{"compound": "H-Si(100) surface (2×1, 1 H on each dimer atom)", "system": "etch step (*O)(*Si)(*SiH)SiF + HF(g) → (*Si)(*SiH)SiF2···*OH (HF adding across the Si-O back bond; O inserted in one of its back bonds), 1.18 nm² surface cell", "method": "r²SCAN+rVV10", "length of the new Si-F bond in the product [Å]": 1.67, "length of the new O-H bond in the product [Å]": 0.98}
{"compound": "α-quartz SiO2(10-10) with 7.6 vicinal silanols per nm²", "system": "etch step (*O)3SiF + HF(g) + H2O(g) → (*O)2SiF2 + *OH + H2O(g) (HF breaking the Si-O back bond, with H2O as the proton's relay), 1.31 nm² surface cell", "method": "r²SCAN+rVV10", "remark": "the reference surface relaxed to a lower form", "length of the new Si-F bond in the product [Å]": 1.56, "length of the new O-H bond in the product [Å]": 0.97}